DFT results

With r²SCAN+D3(BJ)-ATM, we obtain for the (11-20) HfTaVC2 surface (space group R3m) (t_film = 9.3 Å) a work function of 3.29 eV.
Calculations on the (100) surface of La4InTe3 (space group I4/mmm) (9.6 Å film) with PBEsol yield a work function of 3.18 eV.
With SOGGA, we obtain for the (10-10) surface of Cu4Zn3Al2 (space group P-3m1) (14.3 Å film) (remark: doubtful: the cells may differ in a second way, such as a distortion that only some of them made, so their differences needn't come from the stated change) a work function of 4.34 eV.
With PBEsol, we obtain for the (101) ordered Hf2Sn0.5Ge0.5 surface (space group P4/mcc) (t_film = 4.2 Å) a work function of 4.01 eV.
With PBEsol, we obtain for the (11-20) surface of MnFeNi2 (space group R3m) (4.9 Å film) (remark: doubtful) a work function of 4.38 eV.
Calculations on the (110) surface of RuNiCuAl2 (space group I4mm) (6.3 Å film) with HSE06 (remark: doubtful) yield a work function of 4.75 eV.
Calculations on the (11-20) surface of Zr3N (space group R-3c) (14.0 Å film) with r2SCAN yield a work function of 3.07 eV.
Calculations on the (001) Au4Cu4Ge surface (space group I4/mmm) (t_film = 5.7 Å) with r2SCAN yield a work function of 4.62 eV.
Calculations on a (100) slab of ordered In0.25Ga0.75 (~8 Å thick ({110} of the parent tetragonal lattice), outermost Ga replaced by Zn) with AM05 yield a work function of 3.98 eV.
With r²SCAN+SOC, we obtain for the (110) surface of RuPdGa2 (space group P4/mmm) (10.8 Å film) a work function of 4.82 eV.
With HSE12s, we obtain for the (0001) Cu3Al surface (space group P6_3/mmc) (t_film = 8.4 Å) a work function of 4.74 eV.
With HSE06, we obtain for the (110) BaIr8P4 surface (space group I4/m) (t_film = 22.0 Å) a work function of 5.19 eV.
With PBEsol, we obtain for the (100) TbIr2B2 surface (space group Fddd) (t_film = 8.7 Å) a work function of 4.13 eV.
With HSE06, we obtain for a (10-11) slab of Ni2AuIn4 (roughly 7 angstroms thick, using the ordered phase's crystallographic axes, outermost indium atoms replaced by bismuth) a work function of 4.21 eV.
Calculations on the (10-10) CoCuSn6 surface (space group R-3) (t_film = 3.5 Å) with HSE06 yield a work function of 4.41 eV.
With PBEsol, we obtain for the (100) surface of MnFe3Co2 (space group Cmmm) (7.9 Å film) a work function of 4.94 eV.
With PBEsol, we obtain for the (100) surface of LaTaGe (space group P4/nmm) (10.1 Å film) a work function of 3.32 eV.
With HLE17, we obtain for the (10-10) AsTe2 surface (space group P-3m1) (t_film = 14.3 Å) a work function of 5.67 eV.
With rev-vdW-DF2, we obtain for the (100) surface of LaIrRhAs2 (space group P4/nmm) (8.6 Å film) a work function of 4.17 eV.
Calculations on the (110) Sc5RhGa4 surface (space group P4/mmm) (t_film = 7.0 Å) with HSE06 yield a work function of 3.99 eV.
With r²SCAN+SOC, we obtain for the (11-20) AuIn4Sb surface (space group R-3m) (t_film = 4.6 Å) (remark: doubtful) a work function of 4.26 eV.
With LDA, we obtain for Fe replacing Mn in a sheet of MnS2 (25% Fe doping) a work function of 5.81 eV.
Calculations on the (11-20) MgV4AlC2 surface (space group P-6m2) (t_film = 7.3 Å) with PBEsol yield a work function of 3.68 eV.
Calculations on the (100) surface of Zr4NiCu (space group I422) (6.5 Å film) with r2SCAN yield a work function of 3.15 eV.